First-principles data

In3Ga2Al3P8 (space group Cm)
functional: DFT-PBEsol
remark: doubtful
effective mass of electrons: 0.37 m0

EuPdAgAs2 (space group P4/nmm)
functional: DFT-PBE
heat of formation: -0.68 eV/atom